ωB97M-V//r2SCAN+rVV10 with a CCSD(T) cluster correction predicts that the etch step (*Si)SiH3 + H2O(g) → *SiH + SiH3(OH)(g) (H2O breaking the last Si-Si back bond) on H-terminated Si(111) with one H per top-layer Si atom (surface area of 1.15 nm² per cell) (remark: not checked against measurements) has an energy of adsorption before the reaction step (negative if bound) of -0.13 eV, an overall reaction energy, separated reactants to separated products of -0.48 eV, a reaction energy with products still adsorbed, relative to the separated reactants of -0.70 eV and an E_des(product) of 0.22 eV.
optB88-vdW//rev-vdW-DF2 gives the elementary step CpAl(N(CH₃)₂)2* → CpAl(N(CH₃)₂)* + N(CH₃)₂* over NiAl(110) with mixed Al/Ni termination (remark: the same calculation in rev-vdW-DF2 missed its lab check) an intrinsic activation energy of the surface step, from the adsorbed reactant of 0.70 eV and a transition-state level on the energy profile, with the gas-phase reactant as zero of -1.91 eV.